DFT results

Ruddlesden-Popper Sr3Ti2O7 with 2 Pb for Sr in 2 formula units, lowest arrangement found, stress-free, space group P-1; r2SCAN+rVV10 (remark: not checked against measurements); CN_eff(Pb): 6.1; maximum displacement of lead atoms from their ideal sites: 0.17 Å; average bond length at the Ti sites: 1.951 Å; length of the shortest bond to any titanium atom: 1.858 Å; CN_eff(Ti): 5.8; maximum displacement of titanium atoms from their ideal sites: 0.02 Å
nonpolar orthorhombic Pbcn polymorph of HfO2 at an Pb cation fraction of 3.12% and a compensating O-vacancy site fraction of 1.56%, cell and ions relaxed to zero stress, single Hf31PbO63 SQS cell; r2SCAN+rVV10; CN_eff(Pb): 4.7; d_mean(Pb), bond length: 2.355 Å; CN_eff(Hf): 5.8; d_mean(Hf), bond length: 2.077 Å; CN_eff(O): 2.9; d_mean(O), bond length: 2.079 Å
ZrO2 in the tetragonal P42/nmc structure with Pb replacing 6.25% of the cations, charge-balanced by vacancies on 3.12% of the O sites, cell and ions relaxed to zero stress, single Zr30Pb2O62 SQS cell; r2SCAN+rVV10; CN_eff(Pb): 6.0; d_mean(Pb), bond length: 2.449 Å; CN_eff(Zr): 6.6; d_mean(Zr), bond length: 2.150 Å; CN_eff(O): 3.4; d_mean(O), bond length: 2.159 Å
nonpolar orthorhombic Pbcn polymorph of HfO2 at an Pb cation fraction of 9.38% and a compensating O-vacancy site fraction of 4.69%, cell and ions relaxed to zero stress, single Hf29Pb3O61 SQS cell; r2SCAN+rVV10; CN_eff(Pb): 5.0; d_mean(Pb), bond length: 2.394 Å; CN_eff(Hf): 5.6; d_mean(Hf), bond length: 2.073 Å; CN_eff(O): 2.8; d_mean(O), bond length: 2.081 Å